ordered In$_{0.75}$Ga$_{0.25}$Bi (space group P$\bar{4}$3m, No. 215), Ge atom occupying a Ga lattice site, 1 in 4; DFT-r2SCAN; energy of substitution: 0.43 eV
La$_2$Ir$_3$CuP$_4$ (space group C222, No. 21), Ag atom occupying an Ir lattice site (4-fold site), 1 in 9; PET-OMat-S (machine-learned potential); energy of substitution: 0.46 eV
NaScP$_2$S$_6$ (space group Fdd2, No. 43), I atom occupying a S lattice site (site 2 of 3), 1 in 24; r2SCAN+D3(BJ); energy of substitution: 1.08 eV
Ti$_{10}$Ga$_6$N (space group P$\bar{3}$1m, No. 162), W atom occupying a Ti lattice site (site 2 of 3), 1 in 20; r2SCAN+D3(BJ)-ATM; energy of substitution: 0.70 eV
4H-germanium, substitutional Te (site 2 of 2), 1 in 72; DFT-PBEsol (remark: doubtful); energy of substitution: 1.07 eV
HfZrSnSe6, Ta substituting for Zr in a sheet, 1 in 4; DFT-PBEsol; energy of substitution: 1.56 eV
Cu$_2$HgI$_4$ (cuprous mercuric iodide) (space group P$\bar{4}$2m, No. 111), In atom occupying a Hg lattice site, 1 in 4; r2SCAN+D4; energy of substitution: -0.01 eV
InGa3Te3Se (space group P3m1), Ge substituting for Ga (site 1 of 3), 1 in 12; LAK (remark: doubtful: it includes the strain energy of another functional's geometry); energy of substitution: 1.57 eV
TaCo$_4$Ag (space group F$\bar{4}$3m, No. 216), Au atom occupying an Ag lattice site, 1 in 4; DFT-PBEsol; energy of substitution: -0.57 eV
ScCu$_2$O$_4$ (space group C2/c, No. 15), La atom occupying a Sc lattice site, 1 in 4; DFT-PBEsol (remark: doubtful: it relaxed to a cell whose proportions differ from the given one's by over 8%); energy of substitution: 0.11 eV
Ga6NP2As3 (space group Pm), Al substituting for Ga (site 6 of 6), 1 in 12; DFT-HSE06 (remark: doubtful: it includes the strain energy of another functional's geometry); energy of substitution: -0.37 eV
Sc$_2$FeCo$_3$ (space group R$\bar{3}$m, No. 166), Ni atom occupying a Fe lattice site, 1 in 4; DFT-HSE06 (remark: doubtful: it includes the strain energy of another functional's geometry); energy of substitution: -0.15 eV